Computed values

Y2Ir2Sn (space group Immm) by r2SCAN -> CIELAB lightness L* 71, colour parameter a* 3, b* coordinate in CIELAB colour space -1, CIELAB chroma C* 3
triclinic Mg8In3 (space group P-1) by r2SCAN -> distance between the nearest magnesium and indium atoms 2.89 Å
triclinic C17H15NO4 (space group P-1) by r²SCAN+rVV10 -> theoretical Eg (direct) 2.53 eV
monoclinic La2Ni3Si2 (space group P21/c) by r2SCAN -> ρλ product along the least favorable axis 41.2 ×10⁻¹⁶ Ω m²